DFT results

crystal	case	method	remark	result
ZnTe(001)/Sc2Pt interface	-	r2SCAN with HSE06 band edges	this method failed its lab check	electron barrier 0.57 eV; hole barrier 1.39 eV
NaTaO3–KTaO3 heterointerface, strained to KTaO3 (001)	-	a dielectric-dependent hybrid with spin–orbit coupling	-	hole barrier from the first layer into the second 0.040 eV; calculated first layer's gap 4.064 eV; calculated second layer's gap 3.775 eV
Be_Ge at the GaAs/Ge(001) heterointerface	1.55×10¹⁴ cm⁻²	HSE06	-	segregation energy (from the interior of Ge) -0.60 eV
In0.4375Al0.5Ga0.0625As–GaAs1−xSbx (x = 0.625) heterointerface, strained to InP (001)	-	HSE06 with spin–orbit coupling	-	electron barrier from the first layer into the second 0.043 eV; hole barrier from the first layer into the second -0.791 eV; calculated first layer's gap 1.396 eV; calculated second layer's gap 0.648 eV